With HISS, we obtain for an O vacancy near the interface of Al2O3 on Al0.25Ga0.75N(0001) (0.8 Å into the amorphous Al2O3 from interface 1, the Ga face, (0001), of Al0.25Ga0.75N against Al2O3) (remark: one site in one model; shallow levels aren't counted; a nearby site is lower; a lower state of another sort isn't counted; a lower structure may be missing) a stable charge state q at E$_{F}$ = E$_{V}$ (Al$_{0.25}$Ga$_{0.75}$N) of 2 e and a stable charge q at the Al$_{0.25}$Ga$_{0.75}$N conduction-band edge Fermi level position of 0.00 e. Calculations on the elementary step SiOH* → OH* + Si* on the Si-terminated (110) surface of Mo$_{5}$Si$_{3}$ with rev-vdW-DF2 yield a transition-state O–Si bond length for the bond being broken of 2.71 Å, a ν$_{imag}$ of the transition state (magnitude, slab frozen) of 81 1/cm, a q$_{Bader}$(ads) at the TS of -0.61 e and a ZPE difference between transition state and initial state of -0.03 eV. With r²SCAN-D4//ωB97X-D3(BJ), we obtain for the gas-phase dissociative electron attachment e⁻ + Mg(OH)(OiPr) → Mg(OH) + OiPr⁻ (remark: not checked against measurements) a 0 K thermochemical threshold energy of 2.17 eV. With PBEsol + Boltzmann transport with a constant mean free path, we obtain for the tantalum germanide Ta$_{3}$Ge (I$\bar{4}$) (structure optimized with r2SCAN) (remark: the same calculation in r2SCAN missed its lab check) an ordinary low-field Hall coefficient R$_{H}$ for B ∥ a at 295 K (negative for electrons) of 9.13 ×10⁻¹⁰ m³/C, an ordinary Hall coefficient R$_{0}$ in the low-field limit (T = 295 K, H ∥ c, negative for electrons) of 12.4 ×10⁻¹⁰ m³/C and an ordinary R$_{H}$ at 295 K (low-field limit, directional average, negative if electron-like) of 10.2 ×10⁻¹⁰ m³/C. Calculations on wz-Al$_{0.75}$Sc$_{0.25}$N with a cation-site Ga concentration of 8.33% (zero stress, one Al$_{32}$Sc$_{12}$Ga$_{4}$N$_{48}$ SQS supercell, coherent switching path through the planar layered-hexagonal structure) with LDA (remark: the same calculation in r2SCAN+rVV10 missed its lab check; real films switch at far lower fields) yield an intrinsic coercive field from the maximum slope of the switching path, forward of 15.1 MV/cm and an intrinsic coercive field from the maximum slope of the switching path, backward of 14.4 MV/cm. Calculations on Mg replacing Zr neighboring interstitial H (Mg$_\text{Zr}$–H$_\text{i}$) in m-ZrO$_{2}$ (charge -1, atom: O with 1 H at 0.99 Å, 2 Zr at 2.16 to 2.26 Å, 1 Mg at 2.24 Å and 1 O at 2.62 Å, 1.0 Å from the defect) with HSE06 ΔSCF on r²SCAN geometries (remark: such values missed their lab check) yield an O 1s binding energy shift with respect to the corresponding site in the pristine bulk of 1.34 eV and a ΔE$_{B}$(O 1s) relative to the perfect-crystal O site average of 1.09 eV. Calculations on polar orthorhombic (Pca21) ZrO2 with Sc on 6.25% of the cation sites and compensating vacancies on 1.56% of the O sites (clamped to the polar phase's (001) plane at +1% biaxial strain, in its own lowest orientation, one quasi-random Zr30Sc2O63 cell) with r²SCAN (remark: not checked against measurements) yield an energy difference from the polar Pca2_1 film, E − E$_{film}$(Pca2_1) of -5.3 meV per formula unit. Calculations on a C atom (in C6H7; bonded to 3 H and C) of reacted Pt(MeCp)Me3 (split into C3H9Pt (on Si and Ti) and C6H7 (on Ti)) on bare C54-TiSi2(001) (coverage 0.64 per nm²) with RPBE ΔSCF on r²SCAN+rVV10 geometries (remark: its lab check passed, but had no case like this; the thin slab distorts; the surface is metastable, as it has a lower form; other products may be lower) yield a BE(C 1s) relative to the Fermi edge with single-line experimental calibration of 285.24 eV. With rev-vdW-DF2, we obtain for the reaction CoCp(CO)* → Co(CO)* + (Cp)* on Al/Co-terminated CoAl(110) (remark: DFT didn't follow the whole path) a transition-state Co–C bond length for the bond being broken of 3.09 Å, a ν$_{imag}$ of the transition state (magnitude, slab frozen) of 73 1/cm, a q$_{Bader}$(ads) at the TS of -1.70 e and a ZPE difference between transition state and initial state of -0.11 eV. With PBEsol on rescaled r²SCAN geometries, we obtain for a free-standing (111) nanofilm (thickness 0.78 nm) of intermetallic RuAl (Pm$\bar{3}$m) (9 atomic layers, Al-terminated on both sides, ordered O adlayer of 6.5 atoms/nm² on the top surface, T = 300 K, transport along [10$\bar{1}$]) (remark: not checked against measurements) a ballistic conductance per unit width of 4.40 G₀/nm, a ballistic conductance per unit cross-sectional area of 0.441 ×10¹⁵ S/m², a specific ballistic conductance (G/A) divided by its bulk value of 0.322, a σ/σ$_{bulk}$ in the constant relaxation time approximation with τ = τ$_{bulk}$ of 0.120 and a ballistic conductance normalized to the clean-film value in the same crystallographic direction of 0.848. Calculations on solid Ti(C5H5)2(CH3Se)2 (CH3Se has SMILES C[Se-]) (molecular crystal, space group P41212, 4 formula units per primitive cell) with rev-vdW-DF2 (remark: this method missed its lab check on differences between like compounds; melting and decomposition are ignored; this method overstates metal-organics' vapor pressures, on average over tenfold; this functional's sublimation energies depend on the pseudopotentials) yield a log10 VP (Pa, 25 °C) of -5.5, a log10 VP (Pa, 150 °C) of 0.7, a log10 VP (Pa, 200 °C) of 2.2, a log10 VP (Pa, 250 °C) of 3.5 and a subl. temp. (VP = 1 mmHg) of 469 K. Calculations on an In atom (bonded to 6 O at 2.03 to 2.29 Å) in amorphous indium gallium zinc oxide with an atomic ratio of In:Ga:Zn = 3:1:1 (defect-free, melt-quenched sample 2) with LAK on r²SCAN geometries (remark: such values missed their lab check, which had only other elements; a learned potential made the glass) yield a ¹¹⁵In NMR quadrupolar coupling parameter C_Q of 192 MHz. With rev-vdW-DF2//r²SCAN+rVV10, we obtain for the reaction Li(NH3)* + F* → Li vacancy + LiF(NH3)(g) at a top Li atom (originally bonded to 5 F) on (100)-oriented LiF surface (1.18 nm² slab cell) (remark: not checked against measurements) an etch product desorption energy of 3.26 eV. With r²SCAN, we obtain for the indium antimonide InSb (F$\bar{4}$3m) (tensile axis ∥ [111], all other σ$_{ij}$ = 0) a lowest vibrational frequency of a small supercell strained 15% in tension (rigid translations removed, imaginary shown as negative) of 1.17 THz. Calculations on the initial uptake of tricarbonyl(trimethylenemethane)ruthenium after the inhibitor C6H6 (100 Pa; a full layer wherever it stays) on clean Ru(0001) vs. amorphous SiO$_{2}$ with 4.1 OH/nm² (P$_{prec}$ = 10 Pa) with transition-state theory on r²SCAN+rVV10 (no better than guessing on published processes) (remark: this method missed its lab check on sticking probabilities; first steps on ideal surfaces, not a film's selectivity; one patch of a glass that a learned potential made; the limits are for a further step that takes 1 s or no time; the reference surface relaxed to a lower form; the slab has a lower form; this approach missed its lab check on selectivity; uptake on Ru(0001) is rough) yield a minimum log10 ratio of the uptake rate on Ru(0001) to that on SiO$_{2}$ at 250 °C of -6.5 and an upper limit of the log10 uptake-rate ratio Ru(0001)/SiO$_{2}$ at 250 °C of -5.0. With r²SCAN, we obtain for Y_Si-V_Si pair in yttrium silicide YSi (Cmcm) (remark: not checked against measurements; uses lower magnetic states in which it wasn't relaxed) a migration volume for diffusion along [100] of 21.3 Å3, an attempt frequency for hops along the a axis (Vineyard theory) of 5.8 THz and a magnitude of the imaginary frequency at the saddle point for migration along a of 1.9 THz. With TASK on r²SCAN geometries, we obtain for GaAs (F-43m) with C on 3.12% of the As sites (6.9×10²⁰ cm⁻³) (periodic array of neutral dopants, at the undoped r2SCAN lattice, no spin-orbit coupling) (remark: not checked against measurements) a scattering potential of the dopant for valence band holes (product of cell volume and r.m.s. matrix element, wave vector change 0.55 Å⁻¹, 0.27 eV from the band edge) of 49 eV Å³. Calculations on the reaction O-[C3H9Si]* + Hf(MeCp)2Me(OMe) → O-Hf(MeCp)2(OMe)* + [C3H9Si]Me (Hf(MeCp)2Me(OMe) = methoxo(methyl)bis(methylcyclopentadienyl)hafnium) at a full inhibitor layer of (dimethylamino)trimethylsilane (bound by SiMe3(NMe2) + H* → SiC3H9* + C2H7N; 2.5 per nm²) on amorphous HfO$_{2}$ film surface with an areal OH density of 6.7/nm² (in-plane cell area 1.19 nm²) with rev-vdW-DF2//r²SCAN+rVV10 (remark: not checked against measurements; one patch of a glass that a learned potential made) yield a reaction energy before product desorption, relative to the separated reactants of -0.22 eV and an overall energy change of reaction from isolated reactants to isolated products of -0.36 eV. With PBE0-D3(BJ)/SMD//B3LYP-D4 with 12 explicit outer waters, we obtain for the aqueous equilibrium [VO2F2]⁻ + HF + H2O ⇌ [VOF3(OH)(H2O)]⁻ (remark: not checked against measurements, and ωB97M-V/SMD's mean absolute error on binding constants is 1.8 log units) a logarithmic equilibrium constant log K at 25 °C of -2.9. With LC-ωPBE-D3(BJ)/SMD//B3LYP-D4, we obtain for aqueous-phase oxidative attack of H$_{2}$O$_{2}$ on the Ge–Ge bond of a Ge(GeH$_{3}$)$_{2}$F-GeH$_{3}$ cluster representing germanium (stepwise oxidative pathway, 1 M etchant, 3 added explicit waters) (remark: this method missed its lab check; the change with temperature is unreliable; ωB97M-V's barriers for Ge and SiGe are far above those from measured etch rates) a log10 of the Eyring rate constant per bond (s⁻¹) at 80 °C and 1 M etchant of -11.7. With HSE06 on r²SCAN geometries, we obtain for an O atom (bonded to 2 In, 1 Ga and 1 Zn; 2.77 Å from the defect) at interstitial H (charge -1; as a hydroxyl; nearest metals In at 2.5 Å, In at 2.6 Å, Zn at 2.6 Å, Zn at 2.8 Å and In at 2.9 Å) in amorphous indium gallium zinc oxide with an atomic ratio of In:Ga:Zn = 1:1:2 (remark: such values missed their lab check; a learned potential made the glass; metals trap two of the electrons, and in HSE06 such forms are almost never as stable as charge +1; the sign means little, as η is near 1) a NQCC C_Q for ¹⁷O of 2.90 MHz. Calculations on the intrinsic fault in the (111) stacking of a random fcc Al$_{0.833}$Mg$_{0.167}$ alloy (no solute redistribution) with r²SCAN (remark: rough) yield an expansion normal to the fault plane of 0.05 Å. Calculations on (dimethylamino)trimethylsilane adsorbed on methylated amorphous SiO$_{2}$ with 2.8 Si-CH$_{3}$/nm² and 1.4 OH/nm² (model of SiOCH) (in-plane cell area 1.45 nm²) with r²SCAN+rVV10 (remark: one patch of a glass that a learned potential made; the slab may have a lower form) yield a Δμ$_{z}$ of the cell on adsorption, with z along the outward normal and positive meaning positive end outward of 0.42 e Å, a zero-point energy correction to the adsorption energy of 0.05 eV and a harmonic adsorption entropy at 250 °C and 1 bar of -193 J/(mol K). With LDA, we obtain for w-AlN with 6.25% Si and 2.08% compensating vacancies on the cation sublattice ((0001) film, biaxial strain ε = +3%, one quasi-random cation arrangement in an Al$_{44}$Si$_{3}$N$_{48}$ cell) (remark: not checked against measurements) a unit-cell parameter a of 3.172 Å and a unit-cell parameter c of 4.838 Å. Calculations on one O2 molecule on free-standing monolayer 1H-WSe2 with two Se vacancies, one in each face and as close as they can be (dissociated and chemisorbed) with r²SCAN+rVV10 (remark: one such state, which may not be the lowest) yield a M$_{tot}$ (spin) of 0.00 Bohr magnetons. With PBEsol (partly with r²SCAN force constants) + T-matrix and Boltzmann transport, we obtain for Rh replacing Si (Rh$_\text{Si}$) in 3C-SiC (F$\bar{4}$3m) (charge state +1, free-carrier scattering neglected, defect concentration 1 × 10²⁰ cm⁻³) (remark: the same calculation in r2SCAN missed its lab check on dopants that give free carriers; from a small supercell, whose images affect the defect strongly) an average phonon-defect scattering rate at 2 THz due to the mass difference only of 0.68 ns⁻¹, an average phonon-defect scattering rate at 3 THz due to the mass difference only of 5.3 ns⁻¹, an average phonon-defect scattering rate at 4 THz due to the mass difference only of 36 ns⁻¹, an average phonon-defect scattering rate at 6 THz due to the mass difference only of 280 ns⁻¹, an average phonon-defect scattering rate at 8 THz due to the mass difference only of 79 ns⁻¹ and an average phonon-defect scattering rate at 12 THz due to the mass difference only of 59 ns⁻¹. Calculations on the gas-phase reaction [AlI3]2 → 2 AlI3 with PBE0-D3(BJ) yield an enthalpy of dissociation at 298 K of 116.2 kJ mol⁻¹ and a reaction entropy at a temperature of 298 K and a pressure of 1 bar of 180 J/(mol K). With r²SCAN-D4//ωB97X-D3(BJ), we obtain for the gas-phase dissociative electron attachment e⁻ + ZnH(hmds) → Zn(hmds)⁻ + H (hmds: bis(trimethylsilyl)amido) (remark: not checked against measurements) a 0 K thermochemical threshold energy of 1.74 eV. With r²SCAN + a wind-force scattering model, we obtain for the vacancy-mediated Al self-diffusion jump in intermetallic Al$_{3}$Nb (I4/mmm) (Al(2b) → Al(4d) jump, d = 2.88 Å, fractional displacement (-0.5, 0, -0.25), D0_22 structure) (remark: this method missed its lab check; the scattering model may not suit this case; may be far off, as the crystal has few carriers; the calculated sign isn't robust; its sign is often wrong in transition metals) a wind effective charge–resistivity product K for current along the hop direction (negative if the atom is pushed with the electrons) of -29 micro-ohm cm, an electromigration wind coefficient K, ρ × Z*$_{wind}$, with j ∥ c (negative = force in the direction of electron flow) of -17 micro-ohm cm and an electron wind force coefficient K, ρZ*_wind, for I ⊥ c axis (negative if the atom is driven along the electron flow) of -45 micro-ohm cm. With r²SCAN on r²SCAN+rVV10 geometries, we obtain for the reaction Si-O + HF → Si-F + H-O of one molecule with one Si-O bond in glassy Si$_{2}$N$_{2}$O (one bond chosen for a low TS, 1.63 Å long, coordination 3 O + 1 N at the attacked Si and 2 Si at the leaving O, angle at that O 120°) (remark: not checked against measurements; a learned potential made the glass) an E(pre-reaction complex) − E(empty glass) − E(free molecule) of -0.42 eV. Calculations on C replacing O neighboring Ca replacing Al (C$_\text{O}$–Ca$_\text{Al}$) in corundum (Al$_{2}$O$_{3}$) (charge +1, C1 symmetry, atom: the defect's C, with 2 O, 2 Al and 1 Ca as neighbours) with r²SCAN yield a largest principal self-force constant with all other atoms frozen of 33.7 eV/Å², a self-force constant along the middle principal axis with the rest of the lattice frozen of 24.7 eV/Å² and an on-site force constant along the softest direction (all other atoms fixed) of 13.3 eV/Å². Calculations on Ta replacing Ga (Ta$_\text{Ga}$) in hexagonal GaN (defects of charge +2 at 1×10²⁰ cm⁻³, 300 K, single-mode relaxation time approximation, no scattering by free electrons or holes) with HSE06 (partly with r²SCAN force constants) + T-matrix and Boltzmann transport (remark: the same calculation in r2SCAN missed its lab check on dopants that give free carriers; the defect's scattering is probably a little low; from a small supercell, whose images affect the defect strongly) yield a frequency up to which the spectral thermal conductivity integrates to 50% of κ$_{lat}$ of 1.9 THz and a MFP at the 50% point of the phonon thermal conductivity accumulation function of 810 nm.